Simulation summary

compound, space group, method, result
Mg2AlSi2, P4/mbm, DFT (r2SCAN), ΔHf 0.00 eV atom⁻¹
BaBe₂MnF₈, C2/m, r2SCAN+U, on-site magnetic moment m_Mn 4.21 μ_B
BaSCl, Immm, r2SCAN+rVV10, ΔHf -2.33 eV atom⁻¹
VZn₂In, P4/mmm, DFT (r2SCAN), "resistivity × MFP, worst axis 26.8 ×10⁻¹⁶ Ω m²"
Rh₇Al₃, C2/m, DFT (r2SCAN), reflectance at a wavelength of 450 nm 64 %; reflectance at a wavelength of 550 nm 64 %; reflectance at a wavelength of 633 nm 65 %; reflectance at a wavelength of 650 nm 65 %
Sr₄Ca₃Ag₂, C2/m, DFT (r2SCAN), shear modulus 7.0 GPa; Young's modulus 18.5 GPa; Poisson's ratio 0.33; density 3.05 g/cc; bulk modulus under hydrostatic loading 18.3 GPa; A^U 0.86
RbIn₃Cr₂O₈(OH)₆, R-3m, DFT (r2SCAN), energy offset between the first and second valence bands 0.13 eV
CuCrRuO₆, Cc, r2SCAN+U, abs(CQ) for Cr 12.8 MHz; max. NQR freq. (Cr) 6.41 MHz; EFG tensor eigenvalue Vzz for Ru -3.61 ×10²¹ V/m²; asymmetry parameter η of the Ru EFG tensor 0.82; abs(CQ) for Ru 40.1 MHz; max. NQR freq. (Ru) 10.9 MHz
MoNF₃, P-1, r2SCAN+rVV10 shifted to the HSE06 gap, optical absorption edge at 1 μm⁻¹ (direct transitions only) 4.18 eV; computed absorption edge offset above Eg 0.42 eV; optical absorption edge at 10 μm⁻¹ (direct transitions only) 4.22 eV; optical absorption coefficient for vertical transitions at a wavelength of 589 nm 0.00 per μm; theoretical maximum power conversion efficiency of a 0.5 μm thick solar cell from direct absorption 0.1 %
La₂Zr₃Si₄, P2₁/c, DFT (r2SCAN), magnetization M 0.06 Bohr magnetons per atom
Sc₈CoPd₂, C2/m, DFT (r2SCAN), shortest Sc–Pd bond length 2.62 Å; shortest Sc–Co bond length 2.67 Å
Rb₄Hf₃S₁₄, C2/c, r2SCAN+rVV10, effective mass of electrons at an angle of 15° to the normal of the (100) plane 0.56 m_e; electron effective mass along the b axis 18 m_e; electron effective mass at 15° from the c axis 26 m_e
La₄GeTe₃, Cmmm, r2SCAN+rVV10, D(EF) 0.42 per eV per atom
CeCuAsH, P-3m1, hybrid DFT (HSE06), computed VBM–CBM gap 0.06 eV
Sr₅Au₄Sn, P4/mmm, DFT (r2SCAN), unscreened Drude plasma energy 4.66 eV; minimum unscreened plasma energy over polarizations 3.21 eV; lowest plasmon excitation energy 2.65 eV; width of the transparent window on the high-energy side of the plasmon 0.00 eV; plasmonic FOM (−Re ε/Im ε) at 633 nm 1.0; total solar absorptance of an opaque surface 37 %
C₂₆H₂₇NO₄, P1, r2SCAN+rVV10, electron density-of-states effective mass 7.1 m_e; electron effective density of states (Nc) at 300 K 4.8e+20 per cm³; energy separation to the next conduction band 0.02 eV; effective mass of holes 43 m_e; density of states effective mass of holes 14 m_e; effective density of states for holes at T = 300 K 1.3e+21 per cm³
Ni₃Cu₂Ga₈, Cmmm, DFT (r2SCAN), spectral extent of optical hyperbolicity 0.00 eV; mean imaginary part of the interband dielectric function from 800 to 2500 nm 42
WRh₄Pt₄, I4/mmm, DFT (r2SCAN), shear modulus 138 GPa; Young's modulus 356 GPa; Poisson's ratio 0.29; density 17.4 g/cc; bulk modulus under hydrostatic loading 289 GPa; A^U 0.29
SrN₂ (strontium pernitride), C2/c, DFT (r2SCAN), average Bader charge of Sr 1.51 e; average Bader charge of N -0.75 e
CuAlTeSe, I212121, DFT (r2SCAN), electron density-of-states effective mass 0.18 m_e; electron effective density of states (Nc) at 300 K 2e+18 per cm³; energy separation to the next conduction band 1.15 eV; effective mass of holes 0.80 m_e; density of states effective mass of holes 1.4 m_e; effective density of states for holes at T = 300 K 4.3e+19 per cm³
Ti₃Ni₂IrAl₃, P-62m, DFT (r2SCAN), average titanium spin moment with its induced spin polarisation included 0.38 μ_B; average nickel spin moment with its induced spin polarisation included 0.28 μ_B
NiPt3Al2, Cmmm, DFT (r2SCAN), "lightness in the CIE L*a*b* color space 83; a* coordinate in CIELAB color space -3; CIE b* 6; CIE 1976 a,b chroma 7"
Li₆Mg₃Tl, P2₁/m, DFT (r2SCAN), wavelength of the reflectance dip 670 nm; minimum reflectance of the dip 74 %
La₂Ru₂Zn₁₅, R-3m, DFT (r2SCAN), bulk elastic modulus 98 GPa
Ni₂RhPt, P4/mmm, DFT (r2SCAN), reflectance at a wavelength of 450 nm 68 %; reflectance at a wavelength of 550 nm 72 %; reflectance at a wavelength of 633 nm 72 %; reflectance at a wavelength of 650 nm 73 %
SrLaIr₂Ga₂, P-3m1, DFT (r2SCAN), Sr 4d contribution to N(EF) in states per eV per Sr atom 0.39; La 5d contribution to N(EF) in states per eV per La atom 0.63; La 4f contribution to N(EF) in states per eV per La atom 0.068; Ir 5d contribution to N(EF) in states per eV per Ir atom 0.41; Ga 4s contribution to N(EF) in states per eV per Ga atom 0.047; Ga 4p contribution to N(EF) in states per eV per Ga atom 0.65
CaAu₂Ga, P6₃/mmc, DFT (r2SCAN), shortest Au–Ga bond length 2.72 Å; shortest Ca–Au bond length 3.04 Å
MgTiSn(PO₄)₃, R3c, r2SCAN+U, electron effective mass 0.55 m_e
Sc₆Co₅Ru, Immm, DFT (r2SCAN), largest local spin moment inside an integration sphere 1.20 μ_B
Ba2AuZrTe5, Cmc21, r2SCAN+rVV10, Ba 5d contribution to N(EF) in states per eV per Ba atom 0.074; Au 5d contribution to N(EF) in states per eV per Au atom 0.30; Zr 4d contribution to N(EF) in states per eV per Zr atom 0.30; Te 5s contribution to N(EF) in states per eV per Te atom 0.004; Te 5p contribution to N(EF) in states per eV per Te atom 0.51
LaCu₃Al₂, Cmmm, DFT (r2SCAN), unscreened Drude plasma energy 5.00 eV; minimum unscreened plasma energy over polarizations 4.63 eV; lowest plasmon excitation energy 13.94 eV; plasmonic FOM (−Re ε/Im ε) at 633 nm 0.13; total solar absorptance of an opaque surface 39 %; daylight transmittance of a 10 nm film 24 %
Ba3Ca2Mg2Au4, P-3m1, DFT (r2SCAN), shortest Mg–Au bond length 2.79 Å; shortest Ca–Au bond length 2.96 Å; shortest Ba–Au bond length 3.44 Å